DFT results

Within HSE06, AgCuSbTe3 (P21/m) is found to have a theoretical VBM–CBM gap of 0.0 eV.
Within r2SCAN+U shifted to the HSE06 gap, the rubidium uranium vanadium oxide RbUV<sub>2</sub>O<sub>8</sub> (P-3m1, No. 164) is found to have a lowest photon energy with direct absorption coefficient α<sub>dir</sub> ≥ 1 μm⁻¹ of 4.47 eV, a theoretical onset–gap separation (E<sub>onset</sub> − E<sub>gap</sub>) of 1.11 eV, a lowest photon energy with direct absorption coefficient α<sub>dir</sub> ≥ 10 μm⁻¹ of 4.65 eV, an α<sub>direct</sub> at λ = 589 nm of 0.00 per μm and a maximum theoretical PV efficiency for a 0.5-micrometer-thick absorber (direct absorption only) of 0.0 %.
ScCoCuGa (F-43m) was studied in r2SCAN with spin–orbit coupling, where its MCA constant equals -0.15 MJ/m³ and its magnetocrystalline anisotropy energy equals -0.052 meV per magnetic atom.
Ca2La2Rh3 (R-3m) was studied in r2SCAN, where its plasma frequency ω<sub>p</sub> equals 3.30 eV, its root mean square (RMS) electron velocity on the Fermi surface equals 4.76 ×10⁵ m/s, its interconnect figure of merit ρλ equals 22.7 ×10⁻¹⁶ Ω m², its minimum plasma energy ħω_p equals 1.88 eV, its largest intraband plasma frequency equals 3.81 eV and its resistivity scaling figure of merit ρλ for the best axis equals 17.4 ×10⁻¹⁶ Ω m².
Within r2SCAN, intermetallic Zr<sub>5</sub>Al<sub>11</sub> (P4mm, No. 99) is found to have a volume of 18 A^3/atom.
CaPdP (P-6m2) was studied in r2SCAN, where its occupation n_4d per Pd atom equals 9.4, its centre of gravity of the occupied Pd 4d states with respect to the Fermi energy equals -3.34 eV, its occupation n_3p per P atom equals 4.3 and its centre of gravity of the occupied P 3p states with respect to the Fermi energy equals -2.92 eV.
Within r2SCAN, theta-dinickel silicide is found to have an average QTAIM atomic volume of Ni of 10.8 Å^3 and an average QTAIM atomic volume of Si of 10.4 Å^3.
Within r2SCAN+rVV10, C<sub>14</sub>H<sub>10</sub>N<sub>4</sub>S<sub>2</sub> (P2<sub>1</sub>/c, No. 14) is found to have a hole effective mass at 16° from [10−1] of 6.2 m₀, a hole effective mass at 25° from the a* axis of 7.4 m₀ and an effective mass of holes in the b direction of 50 m₀.
Within HSE06, CaO<sub>2</sub> (calcium peroxide) (Cmcm, No. 63) is found to have a theoretical E<sub>g</sub> (direct) of 5.02 eV and a theoretical band gap including spin-orbit coupling of 4.43 eV.
Within r2SCAN, intermetallic Pr<sub>2</sub>Zn<sub>17</sub> (R-3m, No. 166) is found to have a Fermi-level DOS projected onto Pr 5d orbitals (per eV per Pr atom) of 0.64 and a Fermi-level DOS projected onto Zn 3d orbitals (per eV per Zn atom) of 0.005.
intermetallic ScCu<sub>4</sub>Ga<sub>2</sub> (R-3m, No. 166) was studied in r2SCAN, where its CIE 1976 lightness equals 82, its color coordinate a* equals 5, its CIELAB yellow-blue coordinate b* equals 15 and its CIELAB chroma equals 16.
Within r2SCAN, intermetallic MgMnPt<sub>2</sub> (P4/mmm, No. 123) is found to have a NN Mg–Pt separation of 2.72 Å and a NN Mn–Pt separation of 2.72 Å.